Simulation summary

p(2×1)-O/Mo(110) (0.5 ML, threefold hollow), surface Mo atom (bonded to O and 10 Mo, and to Cl of the adsorbate; 1.1 Å below the adsorbate-free surface's top heavy atom; one of 2 alike) beside reacted SiMe3Cl (split into C3H9Si (on O) and Cl (on Mo)), areal coverage of 0.89 per square nanometer
functional: r2SCAN on r2SCAN+rVV10 geometries
remark: other products may be lower
ground-state Bader charge of Mo: 0.46 e
Bader charge of Mo with the core hole (hole charge included): 0.02 e
highest minus lowest initial-state Mo 3d5/2 core-level shift (CLS) among like atoms: 0.08 eV

dissociative (e,2e) ionization of gas-phase C2F5CH2OH to OH⁺ and neutral CF3CF2CH2, parent molecule: 2,2,3,3,3-pentafluoro-1-propanol
functional: r2SCAN-D4//ωB97X-D3(BJ)
thermodynamic energy threshold E_thr at 0 K: 16.70 eV

α-cristobalite SiO2(101) with 4.9 single silanols per nm², C atom (in C12H31MoN4; bonded to N and 3 C; C-N 1.48 Å, C-C 1.52 to 1.53 Å) of the adsorbed product of the step O-H* + Mo(NtBu)2(NMe2)2 → O-Mo(NtBu)(NHtBu)(NMe2)2*, coverage 0.61 per nm²
functional: r2SCAN ΔSCF on r2SCAN+rVV10 geometries
remark: its lab check passed, but had no case like this; the product may have lower forms
binding energy Eb of the carbon 1s level with respect to the vacuum level of the surface without adsorbates (calibrated to one measured line): 291.10 eV

amorphous InGaZnO4 cooled from the melt at 3 K/ps, In atom (bonded to 5 O; to 6 O without the defect; 2.48 Å from the defect) at interstitial H (charge -1; as a hydroxyl; nearest metals Zn at 2.3 Å, Ga at 2.3 Å, In at 2.5 Å, Ga at 2.8 Å and In at 2.8 Å)
functional: r2SCAN meta-GGA
remark: not checked against measurements; a learned potential made the glass; it may ionize in a larger cell; metals trap two of the electrons, and in HSE06 such forms are almost never as stable as charge +1; without the cell's charged background, about 0.2 eV higher per unit of positive charge; with the core hole its sign may differ
initial-state chemical shift of the In 1s binding energy from its mean in the defect-free film: 0.22 eV
initial-state ΔBE(In 1s) vs. the same atom without the defect: 0.38 eV

AbC AcB-stacked antiparallel bilayer ZrSe2, +4% equibiaxial strain, bottom-up stacking notation, uppercase anions
functional: DFT-LDA
remark: not checked against measurements
valence-band maximum (VBM) vs. vacuum above the slab: -5.926 eV
CBM energy referenced to the top-surface vacuum level: -5.296 eV

Si(111), with one H on each top Si atom, ordered monolayer of the alkene C6H12 (Si-H* + R-CH=CH2 → Si-CH2CH2R*, R = butyl), 3.13 molecules per nm², 2 per cell
functional: optB88-vdW on rev-vdW-DF2 geometries
remark: this kind of calculation missed its lab check; such changes were mostly too negative
work function shift ΔΦ on coating (vacuum-level step, excluding band bending): -0.61 eV

gas-phase reaction Zr(NMe2)3(Me-amd) → Zr(NMe2)3 + Me-amd, Me-amd: N,N'-dimethylacetamidinato
functional: a collision-limit estimate on PBE0-D3(BJ)
remark: not checked against measurements
log10 k∞ (s⁻¹), upper bound, 200 °C: -27.3
log10 k∞ (s⁻¹), upper bound, 300 °C: -19.1
log10 k∞ (s⁻¹), upper bound, 400 °C: -13.3

ordered InAs0.25P0.75 (P-43m, No. 215), N_i defect, ordered alloy
functional: DD-RSH-CAM
distance between N and its nearest neighbor P in the 0 charge state: 1.62 Å

an isolated pair of neutral V and Xe atoms, lowest electronic state found, spin-unrestricted
functional: scalar-relativistic r2SCAN
⟨S²⟩ at 0.7 Å: 3.76
⟨S²⟩ at 0.8 Å: 0.75
⟨S²⟩ at 0.9 Å: 0.75
⟨S²⟩ at 1 Å: 3.76
⟨S²⟩ at 1.1 Å: 3.76
⟨S²⟩ at 1.2 Å: 8.77

shorted metal-ferroelectric-metal structure of Pca2_1 ZrO2(001) with Ti-terminated TiN(111) as top and bottom electrodes, thickness: 8 cation planes, electrodes: TiN (B1) strained to the film, model: abrupt single-domain, P reference: cubic fluorite
functional: TASK on r2SCAN+rVV10 geometries
remark: not checked against measurements; a band edge is near the Fermi level in r2SCAN+rVV10, so carriers may spill into the film
out-of-plane electric field in the film (negative when opposite to the polarization): -4.8 MV/cm

an isolated pair of neutral O and As atoms, lowest electronic state found, classical scattering by the repulsive part of the potential, by centre-of-mass energy
functional: scalar-relativistic ωB97M-V
remark: not checked against measurements
diffusion cross-section Q⁽¹⁾ at E = 100 eV: 2.47 Å²
diffusion cross-section Q⁽¹⁾ at E = 300 eV: 1.46 Å²
diffusion cross-section Q⁽¹⁾ at E = 1000 eV: 0.680 Å²
diffusion cross-section Q⁽¹⁾ at E = 3000 eV: 0.305 Å²

bond-breaking step H2O* → OH* + H* on oxygen-precovered iridium (111), 5.8 O nm⁻², surface cell area 1.03 nm²
functional: r2SCAN+rVV10//rev-vdW-DF2
remark: the same calculation in rev-vdW-DF2 missed its lab check on clean surfaces' barriers
Ea from the adsorbed reactant: 1.15 eV
reverse barrier height, Eb,rev, from products at infinite separation on the surface: 0.68 eV
ΔΔE_TS (covered − clean, each vs. gas phase): 0.00 eV